First-principles data

KNaMgGeO₄ (space group No. 29) by r²SCAN+rVV10 → magnetic moment 0.00 μB per atom
Co₃SnGe₂ (space group No. 191) by r2SCAN meta-GGA → magnetic moment 0.00 μB per atom